First-principles data

α-cristobalite SiO2(101) with 4.9 single Si-OH groups per nm², reaction O-H* + SiMe3(NEt2) → O-SiMe2(NEt2)* + CH4 (first ligand exchange), 1.63 nm² cell / r2SCAN+rVV10 / zero-point energy correction to the activation energy from the adsorbed state: -0.03 eV / zero-point energy correction to the transition-state energy relative to the separated reactants: -0.01 eV / zero-point vibrational energy (ZPVE) correction to the adsorption energy of the reactant before it reacts: 0.02 eV / zero-point vibrational energy (ZPVE) correction to the reaction energy between separated reactants and separated products: -0.02 eV
Ir(111) bearing 1.0 terrace F per nm², etch step *IrF + *F → IrF2(g) (the Ir is an adatom, and takes F from the terrace), 1.02 nm² cell / r2SCAN+rVV10 (remark: a structure isn't fully relaxed) / Bader charge on the reacting F atom in the transition state: -0.61 e
underdense amorphous InGaZnO4 of density 4.75 g/cm³, O atom (bonded to 1 Ga and 2 Zn at 1.84 to 1.94 Å), defect-free, quenched sample 1 / DFT-r2SCAN (remark: such values missed their lab check; a learned potential made the glass) / C_Q (e²qQ/h) of ¹⁷O: 5.17 MHz / quadrupolar asymmetry parameter ηQ: 0.71
N-doped amorphous In-Ga-O (one N_O, In:Ga = 3:1), at an O site originally bonded to Ga at 1.93 Å, In at 2.14 Å, In at 2.16 Å, In at 2.27 Å / DFT-HSE06 (remark: a learned potential made the glass; not checked against measurements, and a related check on crystals missed; the RPA puts such levels lower in energy; one site in one model) / trap depth Ec − Et (+/-): 0.60 eV
gas-phase dissociative ionization e⁻ + GeCl2(NMe2)2 → GeCl(NMe2)2 + Cl⁺ + 2 e⁻ / PBE0-D3(BJ)//ωB97X-D3(BJ) (remark: not checked against measurements) / reaction threshold energy from thermochemistry at 0 K: 16.96 eV
splitting of surface-bound Ta(HCl)(NH2) into surface-bound Ta(NH2) and HCl on the nitrogen-terminated (10-11) face of the epsilon phase of TaN / rev-vdW-DF2 (remark: this method missed its lab check; freeing the products takes more than this barrier; the barrier may be far too high, as the path may not begin at the reactant's lowest pose; a reactant or product has no intact minimum; further bonds break past the saddle) / reaction barrier measured from the adsorbed reactant: 0.33 eV
CsCl-type LiPd in Pm-3m, no. 221 / PBEsol + Boltzmann transport with electron-phonon scattering (remark: the same calculation in r2SCAN missed its lab check on Hall coefficients for a constant mean free path) / low-field Hall coefficient R0 at T = 295 K: -0.724 ×10⁻¹⁰ m³/C / phonon-limited Hall mobility μH at 295 K: 22 cm²/(V s)
bare (110) face of NiAl, F atom (bonded to Ti) of intact adsorbed TiF4, coverage 1.08 per nm² / r2SCAN+rVV10 / r(F-Ti): 1.77 Å / vertical distance above the highest heavy atom of the adsorbate-free surface: 2.9 Å